First-principles data

Task: estimate the PBEsol (partly with r²SCAN force constants) + T-matrix and Boltzmann transport result for substitutional zirconium on the carbon site in beta-SiC (uncharged, Zr shifted off its lattice site, akin to an interstitial next to a vacancy, 1E20 defects per cm³, temperature 300 K, relaxation-time approx.) (remark: the same calculation in r2SCAN missed its lab check; may not be converged in the phonon mesh; from a small supercell, whose images affect the defect strongly).
Answer: ν at 50% cumulative κ_L 1.8 THz and phonon mean-free-path threshold below which 50% of heat conduction occurs 1500 nm